Formula & Symmetry & Theory & Result \\
\hline
Ag$_3$In & P6$_3$/mmc & r2SCAN & NN Ag–Ag separation 2.94 Å; shortest Ag–In bond length 2.96 Å \\
Hf$_4$Ir$_2$Mn & R-3m & r2SCAN & net magnetization 0.00 Bohr magnetons per atom \\
Cu2Cl3 & Cc & r2SCAN+U & Bader partial charge averaged over Cu sites 0.82 e; Bader partial charge averaged over Cl sites -0.55 e \\
KO$_5$Rb$_3$Sb$_2$ & Cm & r2SCAN & hole effective mass at 11° from the c axis 3.8 m₀; hole mass 11° off the bc-plane normal 10 m₀; hole effective mass along b 11 m₀ \\
La$_2$NiSi$_2$ & C2/m & r2SCAN & unscreened Drude ħω_p 1.66 eV; minimum principal-axis bare plasma energy ħω_p,min 1.31 eV; energy of the lowest-lying plasmon 13.78 eV; solar absorptance of an opaque sample 50 %; visible transmittance T$_{vis}$ at a film thickness of 10 nm 29 %; hyperbolic bandwidth 0.00 eV \\
BaCaAg2In2 & P-3m1 & r2SCAN & Ca NQCC (absolute value) 1.34 MHz; highest Ca NQR frequency 0.287 MHz; main component V$_{zz}$ of the EFG tensor at Ag 6.08 ×10²¹ V/m²; EFG asymmetry parameter η at the Ag site 0.00; main component V$_{zz}$ of the EFG tensor at In 13.2 ×10²¹ V/m²; EFG asymmetry parameter η at the In site 0.00 \\
AgO$_{10}$V$_4$ & P1 & r2SCAN+U shifted to the HSE06 gap & static refractive index n(0) 2.44; ion-clamped dielectric constant 5.93; RI at 589 nm 2.96; optical birefringence (λ → ∞) 0.125; optical birefringence at 589 nm 1.779; direct absorption onset at α = 1 μm⁻¹ 1.58 eV \\
SrZn2In5 & Immm & r2SCAN & absorption cross section per unit volume of a small sphere in water from 400 to 700 nm 8.6 μm²/μm³; absorption cross section per unit volume of a small sphere in water from 700 to 1350 nm 2.3 μm²/μm³ \\